First-principles data

When CaMn$_{2}$P$_{2}$ in I4/mmm, no. 139 (ε$_{biax}$ = +1% in the (001) plane, all other strains zero) is calculated with MACE-MPA-0 (machine-learned potential), the energy relative to the unstrained cell is 2.541 meV/atom and the mean in-plane stress, positive in tension is 2.682 GPa.
When Bi$_{3}$SbV$_{4}$O$_{16}$ in P2, no. 3 (ε$_{biax}$ = +1.6% in the (100) plane, all other strains zero) is calculated with PET-OMat-S (machine-learned potential), the energy relative to the unstrained cell is 2.912 meV/atom and the mean in-plane stress, positive in tension is 1.950 GPa.